Computed values

crystal	system	method	remark	Sr 3d XPS chemical shift relative to the defect-free host [eV]
tetragonal O$_{3}$SrTi	vacancy on the titanium sublattice complexed with hydrogen at an interstitial site (V$_{\mathrm{Ti}}$–H$_{\mathrm{i}}$), charge -3, atom: Sr with 12 O at 2.55 to 3.01 Å, 3.2 Å from the defect	PBEsol ΔSCF on r²SCAN geometries	such values missed their lab check, which had only other elements	0.06